Task: estimate the HISS result for a Be dopant on a Ga site (Be_Ga) in gallium mononitride (GaN) (N↑ − N↓ equivalent to 1 μB at q = 0 and 0 μB at q = -1) (remark: this level is far from its measurements).
Answer: generalized coordinate change ΔQ, charge states 0/-1 2.97 amu^½ Å and maximum atomic displacement between charge states 0 and -1 0.47 Å

Task: estimate the transition-state theory on r2SCAN+rVV10 result for the reaction O-H* + HfCl4 → O-HfCl3* + HCl on SiO2(101) (α-cristobalite, 4.9 single SiOH/nm²) (1.63 nm² supercell, gas pressure 10 Pa) (remark: this method missed its lab check on sticking probabilities; a higher saddle may lie on the way).
Answer: Arrhenius activation energy of the reaction from the adsorbed state at 250 °C 0.28 eV, log10 of the frequency factor for reaction of the adsorbed molecule in s⁻¹ at 250 °C 12.9, log10 of the first-order rate constant for reaction of the adsorbed species, in s⁻¹, at 250 °C 10.1, log kb (base 10, backward reaction, s⁻¹) at 250 °C 12.2 and decadic logarithm of the reaction probability per incident molecule at 250 °C 0.0